First-principles data

compound  symmetry  case  method  remark  result
Ga2AlBP4  Amm2  -4.5% uniaxial strain along [010], other dimensions held  r²SCAN+D4  doubtful  direction-averaged optical dielectric constant 9.251; long-wavelength refractive index n$_∞$ averaged over polarisation directions 3.042
triclinic ZnScGaSe3Te  P1  -  GGA-PBEsol  -  direction-averaged optical dielectric constant 7.825; long-wavelength refractive index n$_∞$ averaged over polarisation directions 2.797
K6OPo2  P-3m1  -  GGA-PBEsol  doubtful  direction-averaged optical dielectric constant 4.611; long-wavelength refractive index n$_∞$ averaged over polarisation directions 2.147
NaLa2TaO6  P21/c  -  r²SCAN+D3(BJ)-ATM  -  direction-averaged optical dielectric constant 4.197; long-wavelength refractive index n$_∞$ averaged over polarisation directions 2.049
GaAlSb2  C2/m  -  HLE16  doubtful  direction-averaged optical dielectric constant 14.74; long-wavelength refractive index n$_∞$ averaged over polarisation directions 3.839
Sc2Si2Se7  C2/m  -  GGA-PBEsol  doubtful  direction-averaged optical dielectric constant 10.60; long-wavelength refractive index n$_∞$ averaged over polarisation directions 3.256
CdHgMg$_2$Se$_4$  Pm  -  r²SCAN  doubtful  direction-averaged optical dielectric constant 5.600; long-wavelength refractive index n$_∞$ averaged over polarisation directions 2.366
TeSO6  R-3  on the lattice of TeSeO6  GGA-PBEsol  doubtful  direction-averaged optical dielectric constant 7.862; long-wavelength refractive index n$_∞$ averaged over polarisation directions 2.804
Al$_2$MgS$_4$  P$\bar{4}$2m  -  LDA  -  direction-averaged optical dielectric constant 4.794; long-wavelength refractive index n$_∞$ averaged over polarisation directions 2.189; refractive index difference n$_e$ − n$_o$ -0.076
Ba$_3$O$_5$Si  P$\bar{4}$3m  -  GGA-PBEsol  -  direction-averaged optical dielectric constant 3.605; long-wavelength refractive index n$_∞$ averaged over polarisation directions 1.899; refractive index difference n$_e$ − n$_o$ 0.000
KTaAs2  I-42d  -  r²SCAN  doubtful  direction-averaged optical dielectric constant 11.64; long-wavelength refractive index n$_∞$ averaged over polarisation directions 3.412
NaO$_3$Zr  C2/m  -  r²SCAN+D3(BJ)  -  direction-averaged optical dielectric constant 3.569; long-wavelength refractive index n$_∞$ averaged over polarisation directions 1.889
Li2PbGeS4  I-42m  -  HLE16  -  direction-averaged optical dielectric constant 5.588; long-wavelength refractive index n$_∞$ averaged over polarisation directions 2.364; refractive index difference n$_e$ − n$_o$ 0.009
Cd$_4$Mg$_2$S$_3$SeTe$_2$  P1  -  r²SCAN  -  direction-averaged optical dielectric constant 5.541; long-wavelength refractive index n$_∞$ averaged over polarisation directions 2.354
In2Ge2O7  Fd-3m  -  HLE16  -  direction-averaged optical dielectric constant 3.998; long-wavelength refractive index n$_∞$ averaged over polarisation directions 1.999; refractive index difference n$_e$ − n$_o$ 0.000
CaO$_6$Sb$_2$  C2/m  -  GGA-PBEsol  -  direction-averaged optical dielectric constant 3.854; long-wavelength refractive index n$_∞$ averaged over polarisation directions 1.963